First-principles data

PBEsol gives substitutional As on the Zn site (As_{Zn}) in ZnO (sublattice concentration 1/24) a substitution energy E_sub of 2.82 eV.